Ag2HP3O9 [P-1, no. 2] by r2SCAN + SOC → valence-band spin splitting Δ_v 0.00 meV, valence-band spin-splitting constant 0.00 eV Å, spin-splitting energy ΔE (CB) 0.00 meV, CB spin-splitting coefficient α 0.00 eV Å